First-principles data

crystal, case, functional, remark, initial-state contribution to the Zn 1s binding energy shift from the average over Zn atoms in the defect-free film [eV], "ΔEB(Zn 1s, initial state) with respect to the same site in the defect-free cell [eV]"
amorphous InGaZnO4 of low density (4.75 g/cm³), "Zn atom (bonded to 4 O; 2.61 Å from the defect) at interstitial H (charge +1; as a hydroxyl; nearest metals Zn at 2.5 Å, In at 2.6 Å, Ga at 2.6 Å, Zn at 2.6 Å and Zn at 2.8 Å)", r²SCAN, "not checked against measurements; a learned potential made the glass; includes a lasting rearrangement of the glass; without the cell's charged background, about 0.2 eV higher per unit of positive charge; with the core hole its sign may differ", 0.32, -0.18